At the HISS + transition-state theory with a kT/h prefactor level, near-interfacial V_O in a stack of nitrided SiO2 on the polar basal planes of 4H-SiC (0.4 Å into the amorphous SiO2 from interface 1, the Si face, (0001), of 4H-SiC against nitrided SiO2, total charge 0, reaction: Si-Si + HF → Si-F + H-Si) (remark: one path at one site in one model; may include a change elsewhere in the stack; not checked against measurements) shows a log10 of the zero-point-corrected forward rate per second (at 125 °C) of 0.0, a log10 of the zero-point-corrected forward rate per second (at 400 °C) of 5.5, a log10 of the zero-point-corrected reverse rate per second (at 125 °C) of -20.0 and a log10 of the zero-point-corrected reverse rate per second (at 400 °C) of -6.3.